DFT results

With r²SCAN, we obtain for LaAl2Ge2 (space group P-3m1) a formation energy from the elements of -0.5 eV/atom.
With r2SCAN+U, we obtain for Mn3Al8O18 (space group P2/c) a formation energy from the elements of -2.9 eV/atom.
Calculations on GdCl2 (space group P2/c, No. 13) with r2SCAN+rVV10 yield a formation energy from the elements of -2.3 eV/atom.
With PBEsol, we obtain for CaNi2Si (space group Pmma, No. 51) a formation energy from the elements of 0.0 eV/atom.
Calculations on half-Heusler ScRhTe with r²SCAN yield a formation energy from the elements of -1.2 eV/atom.
With r²SCAN, we obtain for CsCr3S3 (space group P63/m) a formation energy from the elements of -1.0 eV/atom.
With r²SCAN, we obtain for Cu2Mn3O8 (space group C2/m) a formation energy from the elements of -1.6 eV/atom.
With r²SCAN, we obtain for La2LuIr (space group Pnma, No. 62) (nonmagnetic calculation) a formation energy from the elements of -0.5 eV/atom.
With r²SCAN, we obtain for Rb2Sr(SeO4)2 (space group R-3m, No. 166) a formation energy from the elements of -1.7 eV/atom.
With r²SCAN, we obtain for CsAlF4 (space group P-62m) a formation energy from the elements of -3.7 eV/atom.
Calculations on FeCoPt (space group I4mm, No. 107) with PBE yield a formation energy from the elements of -0.1 eV/atom.
Calculations on defect chalcopyrite CdAl2S4 with r²SCAN yield a formation energy from the elements of -1.2 eV/atom.
Calculations on ScPt2Sn (space group P6_3/mmc, No. 194) with r²SCAN yield a formation energy from the elements of -1.0 eV/atom.
With optB86b-vdW, we obtain for Li3InBr6 (space group C2/m, No. 12) a formation energy from the elements of -1.3 eV/atom.
Calculations on Ba2NiReO6 (space group Fm-3m, No. 225) with r2SCAN+U yield a formation energy from the elements of -2.4 eV/atom.
With PBE, we obtain for LiMg2Si (space group Fm-3m, No. 225) a formation energy from the elements of 0.0 eV/atom.
With PBE, we obtain for Bi3O3ClF2 (space group P4/nmm) a formation energy from the elements of -1.6 eV/atom.
Calculations on Er3Pd7P4 (space group C2/m, No. 12) with r²SCAN yield a formation energy from the elements of -1.1 eV/atom.
With r2SCAN+rVV10, we obtain for Gd2PBr2 (space group P3m1) a formation energy from the elements of -1.9 eV/atom.
With r2SCAN+U, we obtain for NaV2F6 (space group P312, No. 149) a formation energy from the elements of -3.1 eV/atom.
Calculations on Tl3TaS4 (space group I-43m, No. 217) with r2SCAN+rVV10 yield a formation energy from the elements of -0.8 eV/atom.
Calculations on CsRb2Au7 (space group Amm2, No. 38) with r²SCAN yield a formation energy from the elements of -0.3 eV/atom.
With r²SCAN, we obtain for SrAcCo2O6 (space group P4/mmm, No. 123) a formation energy from the elements of -2.3 eV/atom.
Calculations on SrBi2Se4 (space group I-42d, No. 122) with r2SCAN+rVV10 yield a formation energy from the elements of -0.9 eV/atom.